First-principles data

Task: estimate the r2SCANh result for Ce2O3 (P-3m1).
Answer: spin moment per Ce atom 0.92 μB